With HISS, we obtain for monoclinic Nb$_{3}$VAu$_{2}$ (C2/m, No. 12) a DOS within ~0.4 eV of E$_{F}$ of 0.473 states/eV per atom. With HSE06, we obtain for orthorhombic WMoCo (Imm2, No. 44) (remark: without LO-TO splitting) a maximum zone-center phonon frequency (no LO-TO splitting) of 238 cm-1. Calculations on orthorhombic BeHgGe$_{2}$As$_{4}$ (Aem2, No. 39) with PET-OMAD-S (machine-learned potential) yield a shear modulus (VRH average) of 32.62 GPa, a modulus of elasticity (Hill average) of 83.66 GPa, an ω$_{max}$(Γ) of the simulation cell of 529.9 cm-1, an E − E(I$\bar{4}$2m ordering) of 14.51 meV per atom, a ν (Hill average) of 0.282 and a longitudinal acoustic velocity (polycrystalline average) of 4.196 km/s. With MS0, we obtain for orthorhombic Co$_{2}$O (Pnnm, No. 58) (same cell size and shape as Co$_{2}$N) (remark: doubtful: the cell isn't fully relaxed) a DOS within ~0.4 eV of E$_{F}$ of 0.557 states/eV per atom, a spin polarization near E$_{F}$ of -77.10 % and a maximum local spin moment of 2.001 μB. Calculations on Fe3Co2Pt4Ni3 (P2/m) with EAM (force field) yield a volume of 12.1 Å³/atom. Calculations on Zr2CrWTa4C8 (P-1) (-3% biaxial strain in the (001) plane) with HSE06 yield a DOS within ~0.4 eV of E$_{F}$ of 0.215 states/eV per atom, a spin polarization near E$_{F}$ of -7.75 %, a maximum local spin moment of 2.456 μB, a strain energy per atom of 44.73 meV per atom and an average in-plane stress (tensile positive) of -22.24 GPa. With GFN1-xTB (tight binding), we obtain for a two-dimensional structure of WMo$_{2}$S$_{6}$ (biaxially strained in plane by +4.5%) an electron effective mass of 0.47 m_0. With MACE-MPA-0 (machine-learned potential), we obtain for tetragonal CrAu$_{2}$ (I4/mmm, No. 139) a heat of formation of 0.07 eV atom⁻¹. Calculations on hexagonal Mo$_{3}$Co$_{2}$Ni (P$\bar{6}$m2, No. 187) with r2SCAN yield a magnetic moment of 0.34 μ_B/atom. Calculations on tetragonal Co$_{5}$Ir (P4/mmm, No. 123) (ε$_{biax}$ = -1.5% in the (001) plane) with OFR2 yield a magnetic moment of 1.36 μ_B/atom. With mTASK, we obtain for Ag3NbS3Se (R3m) a directional harmonic mean hole mass ⟨1/m$_{h}$*⟩⁻¹ of 0.730 m_0. With DD-PBE0, we obtain for tetragonal LuNbO$_{4}$ (I4$_{1}$/amd, No. 141) a calculated minimum direct band gap of 6.422 eV and a median of the energy distribution of optical transitions of 10.87 eV.